Calculated properties

We ran r²SCAN+rVV10 on orthorhombic Ag1 K2 Sb1 [Cmcm, No. 63] (temperature: 300 K) and found that its ω at 50% κ$_{ph}$ accumulation (100 nm grains) is 33 1/cm and its ω at 90% κ$_{ph}$ accumulation (100 nm grains) is 105 1/cm. When tetragonal Ag1 P1 S4 Zn1 [I$\bar{4}$, No. 82] (temperature: 300 K) is calculated with r²SCAN, the ω at 50% κ$_{ph}$ accumulation (100 nm grains) is 37 1/cm and the ω at 90% κ$_{ph}$ accumulation (100 nm grains) is 97 1/cm. When hexagonal Mn1 N5 Sr6 [P6$_3$/mcm, No. 193] (temperature: 600 K) is calculated with r²SCAN, the ω at 50% κ$_{ph}$ accumulation (100 nm grains) is 56 1/cm and the ω at 90% κ$_{ph}$ accumulation (100 nm grains) is 171 1/cm. We ran r²SCAN on tetragonal Ca1 La2 S4 [I$\bar{4}$2d, No. 122] (temperature: 300 K) and found that its ω at 50% κ$_{ph}$ accumulation (100 nm grains) is 52 1/cm and its ω at 90% κ$_{ph}$ accumulation (100 nm grains) is 157 1/cm. We ran r²SCAN on orthorhombic Ca1 O4 Y2 [Cmcm, No. 63] (temperature: 300 K) and found that its ω at 50% κ$_{ph}$ accumulation (100 nm grains) is 119 1/cm and its ω at 90% κ$_{ph}$ accumulation (100 nm grains) is 273 1/cm. We ran r²SCAN+rVV10 on orthorhombic Ag1 Ba1 Te3 Y1 [Cmcm, No. 63] (temperature: 300 K) and found that its ω at 50% κ$_{ph}$ accumulation (100 nm grains) is 38 1/cm and its ω at 90% κ$_{ph}$ accumulation (100 nm grains) is 98 1/cm. We ran r²SCAN on trigonal Ca1 Ge1 O6 W1 [P$\bar{3}$1c, No. 163] (temperature: 300 K) and found that its ω at 50% κ$_{ph}$ accumulation (100 nm grains) is 72 1/cm and its ω at 90% κ$_{ph}$ accumulation (100 nm grains) is 184 1/cm. When trigonal Fe1 O6 Pt1 Sb1 [P$\bar{3}$1c, No. 163] (temperature: 600 K) is calculated with r²SCAN+U, the ω at 50% κ$_{ph}$ accumulation (100 nm grains) is 100 1/cm and the ω at 90% κ$_{ph}$ accumulation (100 nm grains) is 301 1/cm.